DFT results

When Cr substituting for Nb (site 1 of 2) in NbRh (Pmma) (1 in 12) is calculated with DFT-r2SCAN, the ΔE_sub is 0.6 eV.